We ran MS-B86bl on a (0001) slab of CoCu₄ (parent-cubic {111} orientation, thickness of about 10 Å, with replacement of the outermost copper by silver) (remark: doubtful) and found that its workfunction is 4.55 eV.
When a neutral S self-interstitial in kaliochalcite (KH₃Cu₂S₂O₁₀) (36 atoms per supercell) is calculated with r2SCAN+D4, the total magnetization of the cell is 4 Bohr magnetons and the maximum local spin moment is 0.727 Bohr magnetons.
When a (11-20) slab of Ta₂VC₂ (thickness ≈ 9 Å, indices referred to the ordered cell) is calculated with PBEsol, the density of states N(E) averaged over approximately EF ± 0.2 eV is 0.616 states/eV per atom.
When MoRu₄Co (P-6m2) is calculated with PBEsol, the density of states N(E) averaged over approximately EF ± 0.2 eV is 0.989 states/eV per atom, the spin polarization near the Fermi level is -3.91 %, the G_Hill is 158.6 GPa, the Young's modulus (Voigt–Reuss–Hill average) is 405.9 GPa, the second-order elastic constant C11 is 513.4 GPa and the second-order elastic constant C12 is 222.8 GPa.
When a neutral Ta-on-Na antisite in NaLiTa₂S₄ (P-3m1) (72-atom supercell, referenced to the pure elements) is calculated with MACE-MPA-0 (machine-learned potential), the formation enthalpy is 3.89 eV.
We ran optPBE-vdW on the (001) surface of ScIrO4 (P21/c) (7.0 Å film) (remark: doubtful: the gap is so narrow that the bands may be crossed or inverted) and found that its computed minimum vertical band gap is 0.085 eV.
We ran r2SCAN on Na₃Ag₂AuC₆ (C2/m) and found that its transverse wave speed cT in a polycrystalline solid is 2.262 km/s and its Debye temperature (elastic) is 285.6 K.
We ran r2SCAN+D3(BJ)-ATM on YIr₂P₂(100) (P4/nmm) (4.1 Å slab) and found that its density of states N(E) averaged over approximately EF ± 0.2 eV is 0.752 states/eV per atom.